Calculated properties

| Formula | Symmetry | Theory | Remark | Excess enthalpy over a mechanical mixture of I-42m Cu₂ZnSiTe₄ and I-42m Ag₂ZnSiTe₄ [meV/atom] |
|---|---|---|---|---|
| CuAg₃Zn₂Si₂Te₈ | #5 | B3PW91 | doubtful: it includes the strain energy of another functional's geometry | 5.076 |